Simulation summary

formula & symmetry & case & functional & remark & formation enthalpy [eV] \\
\hline
Cs2AgCl3 & Pnma & neutral H interstitial, 48-atom cell, from the pure elements & BEEF-vdW & doubtful: it includes the strain energy of another functional's geometry & 1.74 \\
TaMoCN & P3m1 & neutral point defect N_i, pure-element reservoirs, 32-atom supercell & MS2 & doubtful: it includes the strain energy of another functional's geometry & 3.83 \\
ScPt2Zn & I4/mmm & neutral point defect Sc_Pt, pure-element reservoirs, 32-atom supercell & HSE06 hybrid DFT & doubtful: it includes the strain energy of another functional's geometry & 1.99 \\
Ta2WSi2 & P4/mbm & neutral Ta-on-W antisite, 30-atom cell, from the pure elements & MS1 & doubtful: it includes the strain energy of another functional's geometry & -0.68 \\
MgCdZnO3 & P63mc & neutral Zn-on-Mg antisite, 48-atom cell, from the pure elements & r²SCAN+rVV10 & - & 2.44 \\
Ca3Ir4Ge4 & I-43m & neutral point defect V_Ca, pure-element reservoirs, 33-atom supercell & HSE06 hybrid DFT & doubtful: it includes the strain energy of another functional's geometry & 2.70 \\
Cd3S2Te & Cm & neutral Te vacancy (site 2 of 2), 36-atom cell, from the pure elements & DFT (PBEsol) & - & 2.13 \\
TaNb7As3P5 & C2 & neutral point defect V_P (site 1 of 3), pure-element reservoirs, 32-atom supercell & r2SCAN meta-GGA & - & 4.63 \\
MgTi2Pt2 & P4/mbm & neutral point defect Mg_Ti, pure-element reservoirs, 30-atom supercell & DFT (PBEsol) & - & 0.58 \\
HfZr2NbZn8 & Cm & neutral Zn-on-Zr antisite (next to 1 Hf, 12 Zn and 3 Zr), 36-atom cell, from the pure elements & HSE06 hybrid DFT & doubtful: it includes the strain energy of another functional's geometry & 0.11 \\
MoRu4Co3 & Cmm2 & neutral point defect Mo_Co (site 2 of 2), pure-element reservoirs, 32-atom supercell & r2SCAN meta-GGA & doubtful & -0.57 \\
InGa3Se3S & R3m & neutral point defect V_Ga (next to 1 In and 3 Se), pure-element reservoirs, 32-atom supercell & r²SCAN+D3(BJ) & - & 2.65 \\